First-principles data

r2SCAN+rVV10 with HSE06 band edges predicts that K on Ba's site in BaAl2Te4 (P4/nbm) (in the growth that favours it most) (remark: further charges may be stable) has a defect formation energy at mid-gap of -0.10 eV. r2SCAN with HSE06 band edges gives a fluorine dopant on an oxygen site in Rb2SbB3O8 (P21/c, no. 14) (site 4e at 0.05 0.65 0.71, in the growth that favours it most) a defect formation energy at mid-gap of 0.56 eV.